First-principles data

With HSE06 on r²SCAN geometries, we obtain for an O atom (bonded to 2 In and 2 Zn; 3.75 Å from the defect) at interstitial H (charge +1; as a hydroxyl; nearest metals In at 2.6 Å, In at 2.7 Å, In at 2.8 Å, Ga at 2.8 Å and Zn at 2.9 Å) in a-InGaZnO₄ (cooling rate 270 K/ps) (remark: such values missed their lab check; a learned potential made the glass; includes a lasting rearrangement of the glass) a ¹⁷O quadrupolar coupling constant C_Q of 4.30 MHz.
Calculations on O at the Σ9 (114)[1-10] symmetric tilt grain boundary in fcc Cu (interstitial, 3.69 solute atoms per nm²) with LAK + Landauer transport (remark: the same calculation in r2SCAN missed its lab check on pure metals' clean boundaries; a lower structure may exist; may not be converged) yield a change in specific resistance relative to the clean grain boundary of 0.305 fΩ m², an ASR (area-specific resistance) of 0.427 fΩ m², a mean electron reflectivity of 32.5 % and a Landauer conductance divided by cross-sectional area of 0.7620 ×10¹⁵ S/m².
With harmonic transition-state theory on r²SCAN+rVV10//rev-vdW-DF2, we obtain for dissociation of adsorbed AlClI₃ into adsorbed AlClI₂ and an adsorbed I atom on Al-terminated γ-TiAl(110) (remark: the same calculation in rev-vdW-DF2 missed its lab check on barriers; only an estimate, as no saddle converged; the slab's lower magnetic state isn't used) a log10 of the reverse rate constant in s⁻¹ at 300 °C, per site at unit coverages of 5.1.
With r²SCAN+rVV10, we obtain for tantalum substituting for germanium in cristobalite-like GeSe₂ (I4̄2d) a Bader charge of the Ta atom in charge state +1 of 1.84 e, a Bader charge of the Ta atom in charge state 0 of 1.71 e, a Bader charge of the Ta atom in charge state -1 of 1.85 e and a Bader charge of the Ta atom in charge state -2 of 1.73 e.